DFT results

* fluorinated monoclinic HfO2(-111), with 18.3 F per nm², W atom (bonded to 6 F) of intact adsorbed WF6, coverage 0.76 per nm²: PBEsol ΔSCF on r2SCAN+rVV10 geometries (remark: its lab check passed, but had no case like this; the surface is metastable, as it has a lower form; its calibration, in a metal, may not carry over; a bond of the surface opens; less sure, as electrons probably drifted into a level that the hole pulls down; functionals disagree widely; less sure for a transition metal in a compound) BE(W 4f7/2) relative to E_vac of the surface prior to adsorption (single-line experimental calibration) 44.96 eV
* bare W(110), surface W atom (bonded to 10 W, and to Co of the adsorbate; level with the adsorbate-free surface's top heavy atom; one of 4 alike) beside the adsorbed product of the step CoCp2 → Co(C5H5)* + C5H5*, coverage 0.88 per nm²: PBEsol ΔSCF on r2SCAN+rVV10 geometries (remark: its lab check passed, but had no case like this; the product may have lower forms) binding energy of the W 4f7/2 photoemission line (zero at the Fermi level, calibrated using one measured line) 31.25 eV, W 4f7/2 relative binding energy (substrate line set to zero) -0.14 eV
* uncovered (0001) face of ruthenium, W atom (in Cl4W; bonded to 4 Cl, and to 3 Ru of the surface) of reacted WCl6 (split into Cl4W (on Ru) and 2 × Cl (on Ru)), adsorbed at a surface density of 0.99 × 10¹⁴ per cm²: PBEsol ΔSCF on r2SCAN+rVV10 geometries (remark: its lab check passed, but had no case like this; its calibration, in a metal, may not carry over; other products may be lower; less sure for a transition metal in a compound) binding energy of the W 4f7/2 photoemission line (zero at the Fermi level, calibrated using one measured line) 32.16 eV
* W/a-Al2O3/W junction with (110)-oriented electrodes, W atom (bonded to 9 W at 2.68 to 3.21 Å and 1 Al at 2.78 Å; in the electrode's outer plane) in a stack: LAK ΔSCF on r2SCAN geometries (remark: atoms' shifts narrowly missed their lab check; one small model of the interface; the stack has a lower, rebuilt form) W 4f7/2 CEBE (zero at EF, scale calibrated to one measured line) 30.90 eV, W 4f core-level shift (CLS) with respect to the mean line inside the electrode -0.28 eV
* Ir(111) with a quarter monolayer of O adsorbed at fcc hollows in a (2×2) pattern, W atom (in Cl3OW; bonded to O and 3 Cl, and to O and Ir of the surface) of reacted WOCl4 (split into Cl3OW (on Ir and O) and Cl (on Ir)), adsorbed at a surface density of 0.98 × 10¹⁴ per cm²: RPBE ΔSCF on r2SCAN+rVV10 geometries (remark: its lab check passed, but had no case like this; its calibration, in a metal, may not carry over; other products may be lower; less sure for a transition metal in a compound) binding energy of the W 4f7/2 photoemission line (zero at the Fermi level, calibrated using one measured line) 33.40 eV
* orthorhombic Hf0.5Zr0.5O2 capacitor with W(001) electrodes and 6.0 excess oxygen atoms per nm², W atom (bonded to 1 N at 1.93 Å, 1 O at 2.03 Å and 6 W at 2.57 to 3.47 Å; bonded to the added N; in the electrode's outer plane that the polarization points towards) at N on O's site (in the electrode's outer plane that the polarization points towards) in a stack: r2SCAN ΔSCF (remark: atoms' shifts narrowly missed their lab check; one small model of the interface; the stack has a lower, rebuilt form; includes a wider rearrangement of the stack; atoms move off their sites) W 4f7/2 CEBE (zero at EF, scale calibrated to one measured line) 31.36 eV, EB(W 4f) − mean EB(W 4f, defect-free electrode interior) 0.37 eV
* bare Rh(111), W atom (bonded to 5 Cl, and to 3 Rh of the surface) of intact adsorbed WCl5, coverage 1.01 per nm²: RPBE ΔSCF on r2SCAN+rVV10 geometries (remark: its lab check passed, but had no case like this; includes a rearrangement of the slab; may be in another magnetic state; its calibration, in a metal, may not carry over; at best metastable, as a reacted form is lower; less sure for a transition metal in a compound) binding energy of the W 4f7/2 photoemission line (zero at the Fermi level, calibrated using one measured line) 32.22 eV